Relaxed structures from a DFT study of these cases:
- MoCl5 adsorbed on a full inhibitor layer of 3-hexyne (bound by hexyne + H* → C6H11*; 2.7 per nm²) on amorphous WO3 with 4.1 OH per nm² (a model of tungsten's native oxide)
- the reaction MoCl5 → MoCl4* + Cl* at a full inhibitor layer of 3-hexyne (bound by hexyne + H* → C6H11*; 2.7 per nm²) on amorphous WO3 with 4.1 OH per nm² (a model of tungsten's native oxide)
- the reaction O-H* + MoCl5 → O-MoCl4* + HCl at a full inhibitor layer of 3-hexyne (bound by hexyne + H* → C6H11*; 2.7 per nm²) on amorphous WO3 with 4.1 OH per nm² (a model of tungsten's native oxide)
- the reaction O-[C6H11]* + MoCl5 → O-MoCl4* + [C6H11]Cl at a full inhibitor layer of 3-hexyne (bound by hexyne + H* → C6H11*; 2.7 per nm²) on amorphous WO3 with 4.1 OH per nm² (a model of tungsten's native oxide)
- MoCl5 adsorbed on a full inhibitor layer of 3-hexyne (bound by hexyne + H* → C6H11*; 2.7 per nm²), less one molecule per cell, on amorphous WO3 with 4.1 OH per nm² (a model of tungsten's native oxide)
- the reaction MoCl5 → MoCl4* + Cl* at a full inhibitor layer of 3-hexyne (bound by hexyne + H* → C6H11*; 2.7 per nm²), less one molecule per cell, on amorphous WO3 with 4.1 OH per nm² (a model of tungsten's native oxide)
- the reaction O-H* + MoCl5 → O-MoCl4* + HCl at a full inhibitor layer of 3-hexyne (bound by hexyne + H* → C6H11*; 2.7 per nm²), less one molecule per cell, on amorphous WO3 with 4.1 OH per nm² (a model of tungsten's native oxide)
- the reaction O-[C6H11]* + MoCl5 → O-MoCl4* + [C6H11]Cl at a full inhibitor layer of 3-hexyne (bound by hexyne + H* → C6H11*; 2.7 per nm²), less one molecule per cell, on amorphous WO3 with 4.1 OH per nm² (a model of tungsten's native oxide)

They can include metastable forms and reference structures, such as a clean host or a free molecule. Learned potentials proposed many of the starting structures, and made any amorphous part.

A slab (C24H46O75W24), relaxed in r2SCAN+rVV10 with the first 41 atoms held:
169
Lattice="13 0 0 -6.5 11.2583 0 0 0 30" pbc="T T F"
O 9.265 6.312 6
O 4.03 7.802 6.834
O 5.083 1.396 6.901
O 6.802 7.093 6.995
W 8.525 6.497 7.505
O 9.619 2.319 7.848
W 5.19 7.299 7.954
O -4.59 11.031 8.09
O 8.461 4.839 8.161
O -3.351 7.589 8.39
W 5.209 1.922 8.495
O -0.436 8.037 8.541
O 4.078 3.421 8.591
O 6.772 2.964 8.651
O 0 2.267 8.779
O 4.562 5.848 8.786
O 1.914 5.646 9.039
W 8.707 3.062 9.056
O 5.324 8.605 9.173
O 6.236 0.538 9.312
O -2.498 9.727 9.434
O 3.776 1.086 9.534
O 7.17 6.813 9.628
W -1.751 8.041 9.59
W 3.143 4.679 9.686
W -3.952 10.958 9.659
O -5.116 9.355 10.006
O -2.032 6.262 10.066
O 8.383 1.628 10.191
O 9.856 3.882 10.182
O 2.038 3.284 10.321
W 0.402 2.379 10.408
O 1.269 0.734 10.642
W 6.707 8.163 10.662
O -0.513 4.042 10.75
W 7.045 0.512 11.014
O 11.819 1.503 11.228
O 2.555 7.682 11.188
O 1.342 10.29 11.179
O 3.686 5.254 11.291
O -0.996 8.367 11.286
O 5.676 9.824 11.326
W -1.937 4.946 11.442
O 5.278 7.283 11.63
O 5.36 0.213 11.72
O -3.495 10.393 11.774
O 9.243 5.764 11.968
O 7.759 7.92 12.193
W 5.125 11.24 12.22
O -1.01 6.102 12.443
W 3.578 7.03 12.371
O 7.302 1.584 12.559
O 3.202 1.681 12.639
O 3.47 11.015 12.727
O 10.576 3.752 12.782
W 3.888 0.155 12.936
O 0.622 2.831 12.854
W -0.704 8.17 13.177
W 8.752 6.798 13.339
O 1.014 8.689 13.347
O -2.705 7.702 13.431
O 2.331 6.077 13.519
O 3.641 8.485 13.526
O -1.349 9.714 13.649
O 12.634 0.006 13.661
O 7.203 5.929 13.953
O 4.61 5.893 14.074
O 5.299 0.947 14.2
O 6.231 3.479 14.268
W 6.865 1.795 14.395
W 2.45 9.742 14.42
O 8.678 2.751 14.529
W 0.73 3.29 14.523
O 9.628 5.435 14.54
O -3.654 10.865 14.537
O 1.432 11.224 14.508
O 2.64 3.517 14.616
W 10.178 3.689 14.692
O 10.994 1.825 14.76
O -0.883 4.129 14.755
O -0.548 7.181 14.83
O 8.216 8.15 14.905
H -1.324 6.634 15.028
W 3.159 5.264 15.078
O 4.02 10.482 15.317
W 6.233 5.168 15.378
H 0.562 5.824 15.417
O 0.475 1.835 15.516
O 1.164 5.054 15.545
W -4.592 9.766 15.629
W 11.817 0.495 15.67
O 1.975 8.882 15.801
O 4.578 4.411 16.017
H -0.724 10.54 16.106
O 6.8 10.499 16.063
O 6.876 1.707 16.249
O 5.944 6.758 16.333
O 7.441 4.573 16.423
O 3.04 6.43 16.529
O 10.264 3.808 16.557
H -2.823 6.332 16.66
H 4.645 8.74 17.087
H -0.274 9.203 17.149
O -3.72 9.56 17.082
C -0.494 10.27 17.138
H 1.604 10.795 17.136
O 11.471 0.886 17.291
H 2.554 3.454 17.334
C 6.99 1.282 17.532
C -2.15 4.569 17.526
C -2.256 5.905 17.48
C 6.237 7.456 17.462
H 8.114 6.479 17.616
H -1.388 10.45 17.738
C 0.693 11.072 17.671
H 1.653 8.094 17.846
C 5.465 8.512 17.763
C 2.729 6.314 17.867
H -0.818 3.039 18.114
H -1.754 7.861 18.088
H 6.735 3.222 18.18
H 4.308 4.944 18.254
C 7.393 6.964 18.274
C 2.47 3.827 18.356
C 6.873 2.197 18.504
C -1.666 6.849 18.487
C 2 7.268 18.457
C -1.498 3.752 18.59
H 1.413 3.986 18.576
C 3.278 5.11 18.57
H -0.595 6.646 18.579
H 6.157 10.333 18.585
H 7.899 7.825 18.713
H 0.868 10.839 18.72
H 9.859 2.353 18.776
H 6.423 5.141 18.935
C 5.664 9.416 18.932
H 3.663 10.245 18.866
H 2.847 3.036 19.005
H -0.901 4.41 19.225
C 10.475 2.982 19.421
C 6.965 5.982 19.367
H 3.306 5.34 19.637
C 4.346 9.803 19.596
H 6.334 8.963 19.666
H -3.359 7.107 19.823
H 0.066 8.746 19.754
H 7.834 5.58 19.892
C -2.311 6.815 19.875
C 1.633 7.254 19.916
C 6.884 1.945 19.971
H 9.817 3.672 19.954
H 3.861 8.927 20.027
H 10.971 2.338 20.148
H 0.978 6.4 20.134
H 6.31 6.466 20.095
H 7.154 0.91 20.195
H 4.751 1.629 20.209
H -2.263 5.82 20.321
H 1.623 9.388 20.275
H 7.656 2.573 20.432
H 5.251 3.31 20.413
C 0.946 8.538 20.365
H 4.506 10.536 20.39
H 2.526 7.09 20.531
H -1.805 7.51 20.549
C 5.533 2.274 20.614
H 0.628 8.469 21.407
H 5.568 2.136 21.696

A slab (C24Cl5H46MoO75W24, net moment 1 μB), relaxed in r2SCAN+rVV10 with the first 41 atoms held:
175
Lattice="13 0 0 -6.5 11.2583 0 0 0 30" pbc="T T F"
O 9.265 6.312 6
O 4.03 7.802 6.834
O 5.083 1.396 6.901
O 6.802 7.093 6.995
W 8.525 6.497 7.505
O 9.619 2.319 7.848
W 5.19 7.299 7.954
O -4.59 11.031 8.09
O 8.461 4.839 8.161
O -3.351 7.589 8.39
W 5.209 1.922 8.495
O -0.436 8.037 8.541
O 4.078 3.421 8.591
O 6.772 2.964 8.651
O 0 2.267 8.779
O 4.562 5.848 8.786
O 1.914 5.646 9.039
W 8.707 3.062 9.056
O 5.324 8.605 9.173
O 6.236 0.538 9.312
O -2.498 9.727 9.434
O 3.776 1.086 9.534
O 7.17 6.813 9.628
W -1.751 8.041 9.59
W 3.143 4.679 9.686
W -3.952 10.958 9.659
O -5.116 9.355 10.006
O -2.032 6.262 10.066
O 8.383 1.628 10.191
O 9.856 3.882 10.182
O 2.038 3.284 10.321
W 0.402 2.379 10.408
O 1.269 0.734 10.642
W 6.707 8.163 10.662
O -0.513 4.042 10.75
W 7.045 0.512 11.014
O 11.819 1.503 11.228
O 2.555 7.682 11.188
O 1.342 10.29 11.179
O 3.686 5.254 11.291
O -0.996 8.367 11.286
O 5.661 9.819 11.305
W -1.944 4.921 11.435
O 5.29 7.276 11.633
O 5.377 0.184 11.727
O -3.504 10.431 11.782
O 9.167 5.663 11.907
O 7.765 7.883 12.191
W 5.137 11.235 12.214
W 3.581 7.036 12.365
O 7.293 1.62 12.541
O 3.251 1.762 12.497
O -1.127 6.137 12.479
O 10.621 3.697 12.749
O 3.481 11.031 12.736
O 0.643 2.821 12.827
W 3.868 0.238 12.917
W -0.733 8.192 13.192
W 8.736 6.69 13.286
O 0.96 8.693 13.323
O 2.36 6.087 13.5
O 3.625 8.511 13.494
O 6.165 11.216 13.637
O -2.929 7.748 13.689
O -1.444 9.705 13.652
O 4.642 5.917 14.114
O 5.281 1.043 14.152
O 6.382 3.606 14.297
O 7.262 6.348 14.327
W 6.875 1.861 14.384
W 2.476 9.782 14.409
O 8.752 2.607 14.523
W 0.764 3.278 14.496
O 9.567 5.294 14.454
O -3.74 11.107 14.506
O 1.411 11.226 14.488
O 2.663 3.523 14.577
O 11.11 1.782 14.701
W 10.221 3.597 14.677
O -0.86 4.094 14.754
O -0.576 7.208 14.841
W 3.177 5.269 15.077
H -1.384 6.764 15.137
H 0.551 5.831 15.319
O 4.039 10.476 15.321
O 1.167 5.071 15.444
O 0.592 1.801 15.498
W 6.22 5.238 15.53
W 11.893 0.445 15.641
O 1.994 8.863 15.749
O 4.577 4.395 16.04
H -0.602 10.41 15.981
O -6.051 10.554 16.036
O 6.845 1.722 16.23
W -4.252 10.892 16.237
O 10.256 3.737 16.526
O 3.005 6.399 16.54
O 5.794 6.756 16.514
O 7.421 4.618 16.562
O -3.539 9.404 16.602
H -2.751 6.258 16.664
Cl 3.613 1.356 16.881
H -0.095 9.105 17.048
C -0.387 10.155 17.02
H 4.345 8.705 17.083
H 1.667 10.83 17.098
O 11.554 0.895 17.244
H 1.673 3.401 17.402
C 6.937 1.237 17.495
C -2.282 5.796 17.53
C -2.246 4.455 17.574
C 6.003 7.55 17.588
H -1.3 10.273 17.599
C 0.718 11.035 17.599
C 5.149 8.568 17.799
C 2.606 6.277 17.854
H 7.936 6.719 17.851
H 1.97 8.266 17.937
H 3.693 4.455 18.153
H 0.653 4.599 18.198
H -1.705 7.708 18.224
H -1.044 2.887 18.342
H 6.573 3.122 18.291
C 1.567 4.015 18.298
O -4.803 11.109 18.314
C 6.757 2.079 18.524
C 2.779 4.937 18.504
C 7.145 7.158 18.464
C 2.088 7.34 18.486
H 9.588 2.165 18.578
C -1.757 6.688 18.614
H 5.883 10.374 18.604
H 3.367 10.514 18.615
C -1.791 3.597 18.705
H 0.862 10.798 18.653
H -0.727 6.394 18.841
H 7.562 8.052 18.932
C 5.271 9.526 18.93
H 1.455 3.331 19.137
H 6.255 5.274 19.073
C 10.048 2.819 19.32
C 3.946 10.078 19.432
H -1.307 4.222 19.456
C 6.703 6.157 19.533
H 2.918 5.114 19.571
H 9.279 3.5 19.69
H -0.095 8.561 19.658
H -3.546 7.156 19.755
H 5.816 9.071 19.759
C -2.572 6.696 19.91
C 1.645 7.289 19.922
H 3.352 9.293 19.895
Mo 2.052 0.032 20.001
C 6.8 1.663 19.963
Cl -2.387 10.196 20.007
H 6.027 0.907 20.144
H 10.403 2.203 20.147
H 7.551 5.829 20.134
H 1.115 6.349 20.113
H 7.756 1.168 20.178
H 5.962 6.604 20.199
H 4.124 10.859 20.172
H -2.727 5.685 20.293
C 0.756 8.457 20.33
H 1.303 9.401 20.316
Cl 3.238 1.907 20.57
H 2.525 7.253 20.578
Cl 0.148 1.199 20.666
H 5.675 3.355 20.72
H -2.06 7.279 20.677
C 6.604 2.822 20.932
H 7.422 3.539 20.866
H 0.369 8.317 21.34
Cl -5.145 9.595 21.387
H 6.553 2.461 21.959

A slab (C18Cl5H36MoO75W24, net moment 1 μB), relaxed in r2SCAN+rVV10 with the first 41 atoms held:
159
Lattice="13 0 0 -6.5 11.2583 0 0 0 30" pbc="T T F"
O 9.265 6.312 6
O 4.03 7.802 6.834
O 5.083 1.396 6.901
O 6.802 7.093 6.995
W 8.525 6.497 7.505
O 9.619 2.319 7.848
W 5.19 7.299 7.954
O -4.59 11.031 8.09
O 8.461 4.839 8.161
O -3.351 7.589 8.39
W 5.209 1.922 8.495
O -0.436 8.037 8.541
O 4.078 3.421 8.591
O 6.772 2.964 8.651
O 0 2.267 8.779
O 4.562 5.848 8.786
O 1.914 5.646 9.039
W 8.707 3.062 9.056
O 5.324 8.605 9.173
O 6.236 0.538 9.312
O -2.498 9.727 9.434
O 3.776 1.086 9.534
O 7.17 6.813 9.628
W -1.751 8.041 9.59
W 3.143 4.679 9.686
W -3.952 10.958 9.659
O -5.116 9.355 10.006
O -2.032 6.262 10.066
O 8.383 1.628 10.191
O 9.856 3.882 10.182
O 2.038 3.284 10.321
W 0.402 2.379 10.408
O 1.269 0.734 10.642
W 6.707 8.163 10.662
O -0.513 4.042 10.75
W 7.045 0.512 11.014
O 11.819 1.503 11.228
O 2.555 7.682 11.188
O 1.342 10.29 11.179
O 3.686 5.254 11.291
O -0.996 8.367 11.286
O 5.69 9.835 11.329
W -1.937 4.944 11.444
O 5.27 7.303 11.634
O 5.364 0.194 11.728
O -3.501 10.383 11.777
O 9.241 5.761 11.97
O 7.754 7.914 12.195
W 5.126 11.24 12.227
O -1.011 6.104 12.439
W 3.57 7.022 12.372
O 7.283 1.623 12.535
O 3.223 1.666 12.651
O 3.474 10.981 12.736
O 10.58 3.754 12.791
W 3.891 0.13 12.939
O 0.632 2.799 12.858
W -0.699 8.169 13.177
W 8.76 6.802 13.338
O -2.706 7.713 13.411
O 1.014 8.688 13.365
O 2.316 6.029 13.456
O 3.594 8.451 13.582
O 12.619 0.001 13.678
O -1.35 9.711 13.665
O 4.617 5.809 13.99
O 7.224 5.914 13.974
O 5.327 0.939 14.195
O 6.158 3.478 14.34
W 6.874 1.798 14.389
O 8.661 2.793 14.532
W 0.746 3.251 14.531
O 9.657 5.455 14.54
W 2.447 9.76 14.455
O -3.658 10.862 14.546
O 1.445 11.24 14.455
O 2.627 3.49 14.634
W 10.189 3.705 14.707
O 10.964 1.816 14.808
O -0.871 4.099 14.751
O -0.558 7.17 14.816
O 8.223 8.151 14.901
W 3.161 5.285 15.042
H -1.348 6.654 15.042
O 4.005 10.471 15.336
W 6.232 5.164 15.374
H 0.537 5.761 15.445
O 0.464 1.792 15.529
O 1.168 5.018 15.552
W -4.6 9.761 15.638
W 11.817 0.495 15.701
O 1.877 8.957 15.863
O 4.509 4.564 16.107
O 6.776 10.456 16.092
O 6.911 1.64 16.233
H 4.166 1.971 16.167
O 2.979 6.689 16.209
H 2.376 7.477 16.2
O 5.955 6.798 16.284
O 7.404 4.563 16.451
O 10.3 3.873 16.561
H -1.351 10.966 16.556
H -3.051 6.371 16.763
H 4.537 8.719 16.895
C 4.085 1.495 17.143
H -1.078 8.418 17.131
O -3.722 9.543 17.085
H 3.1 1.029 17.211
O 11.472 0.872 17.323
C 5.18 0.448 17.364
C 6.545 1.051 17.403
C -2.093 4.674 17.497
C -2.373 5.985 17.521
C 5.995 7.367 17.505
H 0.123 7.273 17.725
C 5.153 8.402 17.729
H 4.137 2.275 17.905
H -0.619 3.206 17.859
H 7.834 6.429 17.969
C -0.752 7.861 18.01
H 8.348 1.641 18.22
H -1.498 11.162 18.291
C 7.409 1.131 18.426
C -1.212 3.92 18.439
H 3.351 10.384 18.393
C 6.949 6.79 18.498
C -1.87 6.957 18.54
H 6.009 4.827 18.656
H -2.71 7.587 18.849
H -0.445 8.584 18.771
H -0.511 4.617 18.901
H 10.305 2.465 19.045
C 5.001 9.117 19.015
H 5.733 9.945 19.05
H 7.274 7.586 19.173
H 2.85 8.91 19.228
C 3.605 9.7 19.205
Cl 1.052 0.559 19.271
C 6.338 5.638 19.307
H -1.528 6.434 19.436
C 10.994 3.17 19.508
C 7.188 0.638 19.811
H 6.179 0.243 19.928
H 5.479 5.98 19.887
H 5.263 8.468 19.851
H 7.08 5.235 19.998
H 1.375 11.065 20.011
H 10.42 3.868 20.121
H 3.55 10.254 20.143
H -1.338 2.603 20.159
Cl 3.752 1.784 20.683
H 6.752 2.575 20.686
C 7.431 1.737 20.848
H 8.454 2.114 20.787
Cl -2.45 9.851 20.782
Mo -4.192 11.254 21.021
Cl 7.471 9.404 21.456
H 7.266 1.359 21.858
Cl 1.843 0.787 23.061

A slab (C18Cl5H36MoO75W24, net moment 1 μB), relaxed in r2SCAN+rVV10 with the first 41 atoms held:
159
Lattice="13 0 0 -6.5 11.2583 0 0 0 30" pbc="T T F"
O 9.265 6.312 6
O 4.03 7.802 6.834
O 5.083 1.396 6.901
O 6.802 7.093 6.995
W 8.525 6.497 7.505
O 9.619 2.319 7.848
W 5.19 7.299 7.954
O -4.59 11.031 8.09
O 8.461 4.839 8.161
O -3.351 7.589 8.39
W 5.209 1.922 8.495
O -0.436 8.037 8.541
O 4.078 3.421 8.591
O 6.772 2.964 8.651
O 0 2.267 8.779
O 4.562 5.848 8.786
O 1.914 5.646 9.039
W 8.707 3.062 9.056
O 5.324 8.605 9.173
O 6.236 0.538 9.312
O -2.498 9.727 9.434
O 3.776 1.086 9.534
O 7.17 6.813 9.628
W -1.751 8.041 9.59
W 3.143 4.679 9.686
W -3.952 10.958 9.659
O -5.116 9.355 10.006
O -2.032 6.262 10.066
O 8.383 1.628 10.191
O 9.856 3.882 10.182
O 2.038 3.284 10.321
W 0.402 2.379 10.408
O 1.269 0.734 10.642
W 6.707 8.163 10.662
O -0.513 4.042 10.75
W 7.045 0.512 11.014
O 11.819 1.503 11.228
O 2.555 7.682 11.188
O 1.342 10.29 11.179
O 3.686 5.254 11.291
O -0.996 8.367 11.286
O 5.685 9.824 11.331
W -1.943 4.935 11.462
O 5.281 7.276 11.632
O 5.366 0.191 11.716
O -3.501 10.399 11.755
O 9.225 5.731 12.004
O 7.736 7.881 12.203
W 5.126 11.237 12.222
O -1.016 6.105 12.444
W 3.58 7.027 12.355
O 7.259 1.634 12.544
O 3.223 1.707 12.599
O 3.476 10.978 12.732
O 10.604 3.763 12.826
W 3.878 0.17 12.911
O 0.611 2.871 12.905
W -0.715 8.182 13.167
O 2.386 6.018 13.437
W 8.739 6.778 13.37
O -2.731 7.695 13.412
O 1 8.66 13.358
O 3.612 8.451 13.565
O -1.377 9.714 13.655
O 6.112 11.256 13.674
O 4.632 5.776 14.127
O 7.214 5.89 14.068
O 5.293 0.93 14.185
W 6.851 1.78 14.395
O 1.433 11.202 14.4
O 8.633 2.791 14.507
O 6.129 3.443 14.495
W 2.48 9.758 14.453
O -3.714 10.91 14.467
W 0.722 3.282 14.58
O 9.654 5.455 14.59
O 2.61 3.498 14.724
O 10.923 1.794 14.846
W 10.157 3.692 14.755
O -0.587 7.165 14.816
O -0.923 4.06 14.869
O 8.216 8.167 14.896
H -1.376 6.625 14.979
W 3.132 5.293 15.086
H 0.492 5.933 15.124
O 1.109 5.171 15.296
O 4.014 10.449 15.336
O 0.432 1.771 15.509
W 6.23 5.171 15.501
W -4.59 9.794 15.594
W 11.831 0.493 15.71
O 1.898 8.912 15.836
O 6.79 10.456 16.088
O 6.993 1.45 16.219
H 2.375 7.503 16.234
O 4.465 4.536 16.289
O 2.946 6.681 16.255
O 6.002 6.781 16.425
O 7.459 4.571 16.508
H -1.097 10.87 16.477
O 10.197 3.782 16.62
H -2.407 6.286 16.64
Cl 3.74 1.716 16.871
O -3.632 9.631 16.994
H 0.094 9.704 17.001
C 7.237 0.454 17.12
C -0.343 10.676 17.241
O 11.487 0.818 17.343
H -0.054 7.614 17.321
H 8.326 6.624 17.366
C 6.394 7.49 17.517
H 4.601 8.543 17.471
H 9.061 1.328 17.612
C -2.08 5.801 17.554
C -2.237 4.472 17.654
C 8.396 0.488 17.788
Cl 1.564 3.797 17.894
C 5.553 8.428 17.985
C 7.726 7.148 18.111
Mo 3.877 3.467 18.303
H 0.585 6.282 18.284
C -0.094 7.135 18.301
H 8.249 8.079 18.334
H 11.444 2.659 18.484
H 3.344 10.402 18.51
C -1.524 6.684 18.62
H -1.838 9.924 18.601
C -0.999 10.619 18.621
H -2.167 7.568 18.704
H 1.699 9.813 18.657
Cl 6.085 3.054 18.768
C -1.889 3.633 18.842
C 2.323 10.704 18.761
H 5.122 0.336 18.921
Cl 4.006 5.614 19.015
H 0.261 7.848 19.048
H 5.561 10.307 18.95
H 7.208 5.331 19.191
C 5.802 9.265 19.189
H 9.065 3.06 19.327
H -1.036 4.089 19.348
C 7.645 6.311 19.385
H -0.295 10.29 19.386
H 6.858 9.245 19.466
H -1.548 6.184 19.59
C 9.951 3.462 19.822
H 8.648 6.164 19.787
H 7.047 6.81 20.147
H 3.894 8.755 20.108
Cl 3.315 2.433 20.225
C 2.297 11.21 20.209
H 9.675 4.414 20.274
H 7.832 0.402 20.446
H 9.565 0.71 20.361
C 4.947 8.82 20.385
H 10.234 2.782 20.626
H 5.251 7.835 20.739
H 2.482 10.398 20.913
H 5.041 9.528 21.21

A slab (C18Cl5H36MoO75W24, net moment 1 μB), relaxed in r2SCAN+rVV10 with the first 41 atoms held:
159
Lattice="13 0 0 -6.5 11.2583 0 0 0 30" pbc="T T F"
O 9.265 6.312 6
O 4.03 7.802 6.834
O 5.083 1.396 6.901
O 6.802 7.093 6.995
W 8.525 6.497 7.505
O 9.619 2.319 7.848
W 5.19 7.299 7.954
O -4.59 11.031 8.09
O 8.461 4.839 8.161
O -3.351 7.589 8.39
W 5.209 1.922 8.495
O -0.436 8.037 8.541
O 4.078 3.421 8.591
O 6.772 2.964 8.651
O 0 2.267 8.779
O 4.562 5.848 8.786
O 1.914 5.646 9.039
W 8.707 3.062 9.056
O 5.324 8.605 9.173
O 6.236 0.538 9.312
O -2.498 9.727 9.434
O 3.776 1.086 9.534
O 7.17 6.813 9.628
W -1.751 8.041 9.59
W 3.143 4.679 9.686
W -3.952 10.958 9.659
O -5.116 9.355 10.006
O -2.032 6.262 10.066
O 8.383 1.628 10.191
O 9.856 3.882 10.182
O 2.038 3.284 10.321
W 0.402 2.379 10.408
O 1.269 0.734 10.642
W 6.707 8.163 10.662
O -0.513 4.042 10.75
W 7.045 0.512 11.014
O 11.819 1.503 11.228
O 2.555 7.682 11.188
O 1.342 10.29 11.179
O 3.686 5.254 11.291
O -0.996 8.367 11.286
O 5.686 9.823 11.332
W -1.944 4.934 11.461
O 5.281 7.277 11.633
O 5.365 0.19 11.715
O -3.502 10.398 11.754
O 9.225 5.733 12.002
O 7.737 7.881 12.201
W 5.129 11.237 12.223
O -1.017 6.105 12.444
W 3.579 7.027 12.356
O 7.257 1.635 12.543
O 3.223 1.705 12.597
O 3.478 10.981 12.73
O 10.601 3.762 12.822
W 3.877 0.168 12.91
O 0.612 2.867 12.901
W -0.716 8.18 13.168
O 2.385 6.017 13.437
W 8.738 6.778 13.369
O -2.732 7.693 13.417
O 0.998 8.658 13.357
O 3.609 8.451 13.568
O -1.379 9.713 13.654
O 6.112 11.256 13.678
O 4.632 5.774 14.125
O 7.213 5.888 14.065
O 5.293 0.929 14.184
W 6.85 1.777 14.395
O 1.432 11.201 14.395
O 8.632 2.79 14.507
O 6.13 3.44 14.496
W 2.478 9.757 14.458
O -3.716 10.91 14.466
W 0.721 3.282 14.576
O 9.651 5.452 14.587
O 2.611 3.497 14.72
O 10.923 1.795 14.845
W 10.156 3.69 14.752
O -0.584 7.164 14.818
O -0.922 4.063 14.86
O 8.21 8.168 14.893
H -1.373 6.627 14.987
W 3.133 5.289 15.085
H 0.494 5.931 15.127
O 1.11 5.169 15.3
O 4.012 10.451 15.34
O 0.431 1.775 15.509
W 6.232 5.17 15.499
W -4.592 9.795 15.593
W 11.83 0.494 15.712
O 1.89 8.913 15.838
O 6.791 10.46 16.093
O 6.993 1.442 16.218
H 2.364 7.487 16.245
O 4.466 4.537 16.289
O 2.949 6.679 16.255
O 6.003 6.78 16.422
O 7.461 4.57 16.505
H -1.11 10.871 16.48
O 10.202 3.787 16.616
H -2.426 6.296 16.627
Cl 3.739 1.716 16.871
O -3.63 9.627 16.99
H 0.075 9.697 17
C 7.234 0.442 17.115
C -0.353 10.672 17.241
O 11.486 0.824 17.344
H -0.035 7.603 17.329
H 8.333 6.638 17.355
C -2.092 5.817 17.542
C 6.395 7.489 17.514
H 4.599 8.536 17.468
H 9.066 1.302 17.597
C -2.234 4.487 17.646
C 8.396 0.467 17.778
Cl 1.569 3.799 17.899
C 5.552 8.425 17.981
C 7.728 7.149 18.105
Mo 3.879 3.464 18.306
H 0.566 6.277 18.325
C -0.104 7.138 18.314
H 8.245 8.082 18.338
H -1.503 2.694 18.474
H 3.342 10.379 18.497
C -1.547 6.708 18.607
H 1.697 9.79 18.641
H -1.845 9.929 18.61
C -1.004 10.621 18.625
H -2.18 7.601 18.665
C 2.321 10.68 18.749
Cl 6.088 3.046 18.767
C -1.874 3.654 18.833
H 5.122 0.34 18.925
H 5.553 10.305 18.945
Cl 4.02 5.61 19.017
H 0.241 7.858 19.059
H 7.227 5.317 19.167
C 5.799 9.265 19.184
H 9.09 3.016 19.281
H -1.044 4.134 19.354
C 7.655 6.299 19.371
H -0.297 10.291 19.386
H 6.856 9.25 19.459
H -1.596 6.222 19.583
C 9.957 3.437 19.794
H 8.659 6.158 19.771
H 7.051 6.784 20.138
H 3.897 8.74 20.105
Cl 3.316 2.43 20.228
C 2.295 11.18 20.198
H 9.647 4.375 20.252
H 7.831 0.375 20.435
H 9.564 0.677 20.355
C 4.949 8.816 20.382
H 10.248 2.755 20.594
H 5.263 7.835 20.739
H 2.475 10.365 20.899
H 5.035 9.528 21.204
